{"formula": "BiFeO6Pb2", "sg": "No. 225", "xc": "optB88-vdW+SOC", "theoretical band gap [eV]": 0.00}